Simulation summary

## Tl$_2$CoF$_6$ (C2/m)
r2SCAN+U results
F 2p orbital occupancy per atom: 5.6
centre of gravity of the occupied F 2p states with respect to the Fermi energy: -3.75 eV

## BaAg$_3$Cd$_2$ (P6/mmm)
DFT (r2SCAN) results
Ba 5p orbital occupancy per atom: 6.0
centre of gravity of the occupied Ba 5p states with respect to the Fermi energy: -14.21 eV
Ag 4d orbital occupancy per atom: 9.9
centre of gravity of the occupied Ag 4d states with respect to the Fermi energy: -4.89 eV
Cd 4d orbital occupancy per atom: 10
centre of gravity of the occupied Cd 4d states with respect to the Fermi energy: -9.25 eV

## Ti$_3$InH (Pm$\bar{3}$m)
DFT (r2SCAN) results
H 1s orbital occupancy per atom: 1.2
centre of gravity of the occupied H 1s states with respect to the Fermi energy: -6.79 eV

## C12H6N2S3 (P-1)
r2SCAN+rVV10 results
S 3p orbital occupancy per atom: 3.8
normalized first moment of the occupied S 3p projected density of states about the VBM: -3.50 eV

## Gd2SnH2 (I4/mmm)
DFT (r2SCAN) results
Sn 5p orbital occupancy per atom: 2.9
centre of gravity of the occupied Sn 5p states with respect to the Fermi energy: -1.99 eV
H 1s orbital occupancy per atom: 1.1
centre of gravity of the occupied H 1s states with respect to the Fermi energy: -5.48 eV

## MgGeSe$_3$ (P2$_1$/m)
r2SCAN+rVV10 results
Ge 4s orbital occupancy per atom: 1.3
normalized first moment of the occupied Ge 4s projected density of states about the VBM: -9.75 eV
Ge 4p orbital occupancy per atom: 2.2
Se 4p orbital occupancy per atom: 4.7
normalized first moment of the occupied Se 4p projected density of states about the VBM: -2.37 eV

## C$_4$H$_8$N$_2$O (P2$_1$/c)
r2SCAN+rVV10 results
N 2p orbital occupancy per atom: 3.5
normalized first moment of the occupied N 2p projected density of states about the VBM: -4.91 eV

## BaNi$_3$Sn$_2$ (P6$_3$/mmc)
DFT (r2SCAN) results
Ba 5p orbital occupancy per atom: 5.9
centre of gravity of the occupied Ba 5p states with respect to the Fermi energy: -13.97 eV
Ni 3d orbital occupancy per atom: 8.9
centre of gravity of the occupied Ni 3d states with respect to the Fermi energy: -1.64 eV
Sn 5s orbital occupancy per atom: 1.6
centre of gravity of the occupied Sn 5s states with respect to the Fermi energy: -7.65 eV

## Y5In2O2 (Imma)
DFT (r2SCAN) results
Y 4d orbital occupancy per atom: 1.8
centre of gravity of the occupied Y 4d states with respect to the Fermi energy: -2.63 eV
In 5s orbital occupancy per atom: 1.2
centre of gravity of the occupied In 5s states with respect to the Fermi energy: -5.91 eV
In 5p orbital occupancy per atom: 2.6
centre of gravity of the occupied In 5p states with respect to the Fermi energy: -1.78 eV

## La$_2$ScPt$_4$Si$_3$ (P$\bar{4}$m2)
DFT (r2SCAN) results
Pt 5d orbital occupancy per atom: 8.9
centre of gravity of the occupied Pt 5d states with respect to the Fermi energy: -4.09 eV
Si 3p orbital occupancy per atom: 2.9
centre of gravity of the occupied Si 3p states with respect to the Fermi energy: -3.71 eV

## Li$_3$GaGeO$_5$ (Pna2$_1$)
DFT (r2SCAN) results
Ga 4s orbital occupancy per atom: 0.5
normalized first moment of the occupied Ga 4s projected density of states about the VBM: -5.47 eV
Ga 4p orbital occupancy per atom: 0.8
normalized first moment of the occupied Ga 4p projected density of states about the VBM: -3.30 eV
Ge 4s orbital occupancy per atom: 0.6
normalized first moment of the occupied Ge 4s projected density of states about the VBM: -6.79 eV

## CuSeO$_3$ (P2$_1$/c)
r2SCAN+U results
Cu 3d orbital occupancy per atom: 9.2
normalized first moment of the occupied Cu 3d projected density of states about the VBM: -3.20 eV
Se 4p orbital occupancy per atom: 2.1
normalized first moment of the occupied Se 4p projected density of states about the VBM: -4.86 eV
O 2p orbital occupancy per atom: 5.0
normalized first moment of the occupied O 2p projected density of states about the VBM: -2.94 eV

## RbLa(NH$_2$)$_4$ (C2/c)
DFT (r2SCAN) results
N 2p orbital occupancy per atom: 4.3
normalized first moment of the occupied N 2p projected density of states about the VBM: -2.66 eV
H 1s orbital occupancy per atom: 0.4
normalized first moment of the occupied H 1s projected density of states about the VBM: -5.64 eV

## AlRhNpO6 (P42nm)
r2SCAN+U results
Al 3p orbital occupancy per atom: 0.6
normalized first moment of the occupied Al 3p projected density of states about the VBM: -5.22 eV
Rh 4d orbital occupancy per atom: 7.2
normalized first moment of the occupied Rh 4d projected density of states about the VBM: -2.46 eV
Np 6d orbital occupancy per atom: 1.6
normalized first moment of the occupied Np 6d projected density of states about the VBM: -4.92 eV

## KPuSn$_2$F$_8$ (P$\bar{1}$)
r2SCAN+U results
Sn 5s orbital occupancy per atom: 1.7
normalized first moment of the occupied Sn 5s projected density of states about the VBM: -4.57 eV
Sn 5p orbital occupancy per atom: 0.8
normalized first moment of the occupied Sn 5p projected density of states about the VBM: -4.96 eV
F 2p orbital occupancy per atom: 5.6
normalized first moment of the occupied F 2p projected density of states about the VBM: -5.21 eV

## CsFeUSe$_3$ (Cmcm)
r2SCAN+rVV10 results
Cs 5p orbital occupancy per atom: 6.0
centre of gravity of the occupied Cs 5p states with respect to the Fermi energy: -9.32 eV
Fe 3d orbital occupancy per atom: 6.5
centre of gravity of the occupied Fe 3d states with respect to the Fermi energy: -2.87 eV
U 6d orbital occupancy per atom: 2.5
U 5f orbital occupancy per atom: 3.0